First-principles data

According to SevenNet-l3i5 (machine-learned potential), PtNiGeSi (space group P21/m) (+6.75% shear strain between [001] and [010]) has an energy relative to the unstrained cell of 4.024 meV/atom and a shear stress of 1.393 GPa.
At the rSCAN level, Al4P3As (space group Amm2) (uniaxial [010] strain of +1.2%) shows a hole mass (harmonic mean over directions) of 0.354 m_e, an energy relative to the unstrained cell of 1.223 meV/atom and a uniaxial stress, positive in tension of 1.549 GPa.
According to RPBE, rhombohedral ferric fluoride (space group R-3c) (remark: not the ground state) has a largest spin moment on one atom of 4.245 μB. In the lab, it shows an ordered moment of 4.45 μB (rhombohedral, for Fe, neutron diffraction).
According to AM05, ZnSiN2 (space group R3m) has a computed band gap of 0.78 eV.